At the a learned potential, on a structure that the potential relaxed and DFT didn't level, Hf10Ga3Ge4 (space group P31m) shows a volume by a learned potential, on a structure that it relaxed and DFT didn't of 18.99 Å³ per atom, a formation energy by a learned potential, on a structure that it relaxed and DFT didn't of -0.648 eV per atom and an energy above rivals by a learned potential, on a structure that it relaxed and DFT didn't of 47 meV per atom. According to a learned potential, on a structure that the potential relaxed and DFT didn't, Sn4As2Se (space group R-3m) has a volume by a learned potential, on a structure that it relaxed and DFT didn't of 25.37 Å³ per atom, a formation energy by a learned potential, on a structure that it relaxed and DFT didn't of -0.186 eV per atom and an energy above rivals by a learned potential, on a structure that it relaxed and DFT didn't of 26 meV per atom. At the a learned potential, on a structure that the potential relaxed and DFT didn't level, AuScMo2N4 (space group R-3m) shows a volume by a learned potential, on a structure that it relaxed and DFT didn't of 11.06 Å³ per atom, a formation energy by a learned potential, on a structure that it relaxed and DFT didn't of -0.671 eV per atom and an energy above rivals by a learned potential, on a structure that it relaxed and DFT didn't of 113 meV per atom. According to a learned potential, on a structure that the potential relaxed and DFT didn't, Ni3Te (space group Pm-3m) has a volume by a learned potential, on a structure that it relaxed and DFT didn't of 12.87 Å³ per atom, a formation energy by a learned potential, on a structure that it relaxed and DFT didn't of -0.027 eV per atom and an energy above rivals by a learned potential, on a structure that it relaxed and DFT didn't of 124 meV per atom. According to a learned potential, on a structure that the potential relaxed and DFT didn't, Y5Co3 (space group Cmcm) has a volume by a learned potential, on a structure that it relaxed and DFT didn't of 22.85 Å³ per atom, a formation energy by a learned potential, on a structure that it relaxed and DFT didn't of -0.155 eV per atom and an energy above rivals by a learned potential, on a structure that it relaxed and DFT didn't of 12 meV per atom. According to a learned potential, on a structure that the potential relaxed and DFT didn't, LuGe (space group P-62m) has a volume by a learned potential, on a structure that it relaxed and DFT didn't of 23.33 Å³ per atom, a formation energy by a learned potential, on a structure that it relaxed and DFT didn't of -0.810 eV per atom and an energy above rivals by a learned potential, on a structure that it relaxed and DFT didn't of 63 meV per atom. According to a learned potential, on a structure that the potential relaxed and DFT didn't, ZrYGe2 (space group Amm2) has a volume by a learned potential, on a structure that it relaxed and DFT didn't of 20.25 Å³ per atom, a formation energy by a learned potential, on a structure that it relaxed and DFT didn't of -0.872 eV per atom and an energy above rivals by a learned potential, on a structure that it relaxed and DFT didn't of 45 meV per atom. At the a learned potential, on a structure that the potential relaxed and DFT didn't level, IrFeB2O6 (space group R-3) shows a volume by a learned potential, on a structure that it relaxed and DFT didn't of 8.99 Å³ per atom, a formation energy by a learned potential, on a structure that it relaxed and DFT didn't of -1.959 eV per atom and an energy above rivals by a learned potential, on a structure that it relaxed and DFT didn't of 28 meV per atom.